ordered Si0.125Ge0.875 (P-43m) | DFT (PBEsol) | energy of mixing from Si and Ge in the Fd-3m structure: 8.033 meV/atom